(Ca, Ta)-codoped t-Hf0.5Zr0.5O2 (P42/nmc) with dopants on 3.12% and 6.25% of cation sites, respectively, 0 GPa, Zr15Hf14Ta2CaO64 quasirandom supercell, single configuration by r²SCAN+rVV10 (remark: the tetragonal cell is distorted, and is tetragonal only on average) -> effective coordination number of Ta 5.5, mean Ta bond length 1.972 angstrom, effective coordination number of Hf 6.7, mean Hf bond length 2.135 angstrom, effective coordination number of Zr 6.9, mean Zr bond length 2.158 angstrom
polar orthorhombic Hf0.5Zr0.5O2 (space group Pca2_1) with 6.25% of the cations replaced by La and 6.25% by Ta, epitaxially strained to the (001) plane of the polar phase at +2% biaxial strain, in its own lowest-energy orientation, single Hf14Zr14La2Ta2O64 SQS by r²SCAN+rVV10 -> effective coordination number of Ta 6.1, mean Ta bond length 2.036 angstrom, effective coordination number of O 3.2, mean O bond length 2.142 angstrom